Formula	Space group	experiment	Theory	Formation energy [eV per atom]
ruthenium monosilicide (RuSi)	F-43m	RuSi (phase not stated): formation enthalpy = -67 kJ/mol (298 K)	PET-OMAD-S (machine-learned potential)	0.37